| Crystal | Space group | System | Theory | Remark | Result |
|---|---|---|---|---|---|
| hydroxylated wurtzite ZnO(0001) (5.6 bridging OH/nm²) | - | surface O atom (bonded to H and Zn, and to Si of the adsorbate; donating an H bond to O; 0.6 Å above the adsorbate-free surface's top heavy atom) beside intact adsorbed SiH2I2, surface coverage 0.92 nm⁻² | HSE06 ΔSCF on r2SCAN+rVV10 geometries | its lab check passed, but had no case like this; the slab has an unscreened polarization field; the slab's own field lowers the top's lines by roughly 0.2 eV against the substrate's; at best metastable, as a reacted form is lower; a bond of the surface opens | BE(O 1s) relative to E$_{vac}$ of the surface prior to adsorption (single-line experimental calibration) 534.75 eV; oxygen 1s core-electron binding energy shift (ΔCEBE) from the same level in the substrate 1.64 eV |
| amorphous In-Ga-Zn oxide (In:Ga:Zn = 1:2:1) | - | O atom (bonded to 1 In and 2 Ga; 2.87 Å from the defect) at an O vacancy holding one H (charge +1; as H on metal; the missing O was bonded to 2 Ga and 1 Zn; nearest metals Ga at 1.7 Å, Zn at 2.2 Å, Ga at 2.9 Å, Ga at 3.0 Å and Zn at 3.3 Å) | r2SCAN | such values missed their lab check; a learned potential made the glass; includes a lasting rearrangement of the glass | ¹⁷O NMR quadrupolar coupling parameter C_Q 4.96 MHz; asymmetry parameter η of the electric field gradient tensor 0.04 |
| bilayer of GaSe-type Ga2SSe (S-Ga-Ga-Se from the bottom) on HfS2 in AbC CbbC stacking | - | registry given bottom first, anions in caps, strained to a shared lattice constant a | r2SCAN+rVV10 | not checked against measurements | energy relative to AbC AccA stacking 68.93 meV per unit cell; distance from the top atomic plane of the lower layer to the bottom atomic plane of the upper layer 3.701 angstrom; electrostatic potential step Δφ across the slab (vacuum above minus below) 313.8 mV |
| Al atom dissolved interstitially in amorphous As$_{2}$Se$_{3}$ | - | midgap Fermi level | HSE06 on r2SCAN geometries | the same calculation in r2SCAN missed its lab check; a learned potential made the glass; the guest binds to a flaw of the glass in some cells | most stable charge state 1 e |
| the aqueous oxidation of the Si-H bond of Si(OH)3-H by H2SO5 | - | 3 further explicit waters, etchant at 1 mol/L, its parts already together, multistep oxidation | ωB97M-V/SMD//B3LYP-D4 | this method missed its lab check | E$_{elec}$(RC) rel. to isolated reactants -42.7 kJ mol⁻¹; electronic energy of the first transition structure (Si–O formation accompanied by 2 H transfers) measured from the reactants at infinite separation 11.5 kJ mol⁻¹; electronic energy ΔE of the addition intermediate referenced to the free reactants -4.8 kJ mol⁻¹; electronic energy of the second transition state relative to the separated reactants (H-O forms, Si-H breaks, O-O breaks and 2 H transfers) 51.7 kJ/mol; product complex (PC) electronic energy relative to infinitely separated reactants -506.8 kJ mol⁻¹ |
| alpha-Ge | - | Cr substitutional, at the measured lattice, charge -1, spin 3/2, about C3v symmetry, nucleus: Ge with 4 Ge at 2.45 to 2.46 Å, 6.17 Å from the atom with the most spin, mean of 6 alike | r2SCAN on HSE06 geometries | may be spin-contaminated; sensitive to the k-mesh; the isotropic part lacks core polarization | a$_{iso}$(⁷³Ge) 1.16 MHz; b(⁷³Ge) (hyperfine tensor with A∥ = a + 2b) 0.31 MHz |
| amorphous InGaZnO_x (In/Ga/Zn molar ratio 1/4/1) | - | O atom (bonded to 1 In, 2 Ga and 1 Zn; 3.74 Å from the defect) at an O vacancy holding one H (charge -1; as H on metal; the missing O was bonded to 1 In, 1 Ga and 1 Zn; nearest metals Zn at 2.2 Å, Ga at 2.2 Å, In at 2.5 Å, Ga at 2.8 Å and Zn at 3.1 Å) | r2SCAN | not checked against measurements; a learned potential made the glass; it may ionize in a larger cell; metals trap two of the electrons, and in HSE06 such forms are almost never as stable as charge +1; without the cell's charged background, about 0.2 eV higher per unit of positive charge; with the core hole its sign may differ | initial-state O 1s binding energy relative to the average for oxygen in the defect-free film -0.03 eV; initial-state O 1s core-level binding energy shift relative to the same atom in the defect-free structure -0.14 eV |
| perovskite BaTiO$_{3}$ with 1 Ti replaced by Zn and 2 Ba by La in a supercell of 8 formula units | - | lowest-energy config. found, stress = 0, SG Cm | DD-PBE0 on r2SCAN+rVV10 geometries | not checked against measurements | calculated electronic band gap 3.50 eV |
| the gas-phase dissociative ionization e⁻ + GaCl2(hmds) → GaCl(hmds) + Cl⁺ + 2 e⁻ | - | hmds: bis(trimethylsilyl)amido | ωB97M-V//ωB97X-D3(BJ) | not checked against measurements | thermochemical threshold E$_{th}$(0 K) 17.30 eV |
| dissociation of adsorbed CH$_{2}$CNH into CH$_{2}$CN* and H* on Al-terminated NiAl(100) | - | - | harmonic transition-state theory on r2SCAN+rVV10//rev-vdW-DF2 | the same calculation in rev-vdW-DF2 missed its lab check on barriers | log10(k$_{f}$/s⁻¹) at 200 °C -1.3; log10(k$_{f}$/s⁻¹) at 300 °C 1.3; log10(k$_{f}$/s⁻¹) at 400 °C 3.1; log10 of the reverse rate constant in s⁻¹ at 300 °C, per site at unit coverages -1.8; common logarithm of the reaction probability per molecule striking the surface from the gas at 300 °C 0.0 |
| zinc-blende AlAs | No. 216 | Al-on-As antisite, spin state with total moment 3 μB for defect charge +1 and 2 μB for defect charge 0 | HISS | such values missed their lab check | emission bandwidth at 0 K for hole capture by a center of charge 0 0.22 eV |
| O vacancy with 2 La in place of 2 Hf beside it near the interface of orthorhombic HfO2(100) on amorphous SiO2 | - | depth into orthorhombic HfO$_{2}$ from interface 1: 0.7 Å | r2SCAN | one site in one model; shallow levels aren't counted; includes a wider rearrangement of the stack | stable charge state (E$_{F}$ at VBM of orthorhombic HfO$_{2}$) 0.00 e; thermodynamically stable charge state at E$_{F}$ = E$_{CBM}$ of orthorhombic HfO$_{2}$ -2 e |